Simulation summary

monoclinic HfO$_2$ in P2$_1$/c, substitutional strontium on the hafnium site complexed with substitutional tungsten on the hafnium site, lowest-energy configuration for each charge state by hybrid DFT (HSE06) (remark: not checked against measurements) -> defect relaxation volume for q = 0 7.9 Å³, formation energy sensitivity to equibiaxial tensile strain in the (001) plane for the defect with charge 0, ∂E$_{form}$/∂ε -162 meV/%, slope of defect formation energy vs. axial tensile strain, uniaxial stress in the [100] direction, q = 0 -68 meV/%
diamond-cubic Ge in Fd-3m, Au on Ge's site, at the measured lattice, charge 0, spin 1/2, about Cs symmetry, nucleus: Ge with 3 Ge at 2.41 to 2.47 Å and 1 Au at 2.48 Å, 3.89 Å from the atom with the most spin by PBEsol on HSE06 geometries (remark: sensitive to the k-mesh) -> net spin within the atom's Voronoi cell 0.011 electrons
amorphous In-Ga-Zn oxide (In:Ga:Zn = 3:2:1), O atom (bonded to 2 In and 1 Ga at 1.83 to 2.22 Å), defect-free, quenched sample 6 by r2SCAN with semicore states (remark: such values missed their lab check; a learned potential made the glass) -> nuclear quadrupole coupling constant C_Q of ¹⁷O 5.12 MHz
amorphous In-Ga-Zn oxide (In:Ga:Zn = 4:1:1), O atom (bonded to 4 In; 2.62 Å from the defect) at an O vacancy holding one H (charge +1; as H on metal; the missing O was bonded to 4 In; nearest metals In at 2.1 Å, In at 2.3 Å, In at 2.5 Å, In at 2.6 Å and Ga at 3.3 Å) by DFT (r2SCAN) (remark: not checked against measurements; a learned potential made the glass; without the cell's charged background, about 0.2 eV higher per unit of positive charge; with the core hole its sign may differ) -> initial-state ΔBE(O 1s) vs. the O mean in the defect-free film 0.32 eV, initial-state O 1s core-level shift (CLS) from the same atom's binding energy in the pristine structure 0.38 eV